First-principles data

Within PET-MAD-S 1.6 (machine-learned potential), Al2GaPSb2 (space group No. 44) is found to have a formation energy of -0.33 eV/atom.